Computed values

mBEEF gives Ca3PBr3 [Pm-3m] an E_f of -2.05 eV/atom.

DFT-HSE06 gives Zr5Hf3N8 [P3m1] an E_f of -1.79 eV/atom.

HISS+SOC gives the (11-20) surface of TaVMoC2 [R3m] (9.1 Å film) (remark: doubtful: it includes the strain energy of another functional's geometry) a γ_surf of 3.26 J m⁻².

DFT-HSE06 gives a (110)-oriented surface of Sr2P2O7 [C2/m] (film 5.7 angstroms in thickness) an average nearest-neighbor distance of 1.686 Å, a film thickness (nucleus to nucleus) of 4.044 Å and a minimum distance between any two atoms of 1.511 Å.

vdW-DF3-opt2 predicts that a neutral Ge vacancy defect (site 1 of 2) in Si2GeSn [R3m] (32-atom supercell) has a computed E_LUMO − E_HOMO of 0.000 eV.

DFT-PBEsol predicts that In3Mg2Ca3 [Immm] has a lowest optical phonon frequency at Γ (imaginary shown as negative) of 52.19 cm^-1.

r2SCAN+SOC predicts that Zn substituting for Cu (site 1 of 4) in Cu9Sn2Sb [C2/m] (1 in 36) has a DOS near E_F (about ±0.4 eV) of 0.272 states/eV per atom.

r2SCAN+rVV10 gives a (100)-oriented surface of NbTa2Si2 [P4/mbm] (film 13.4 angstroms in thickness) a work function Φ of 4.52 eV.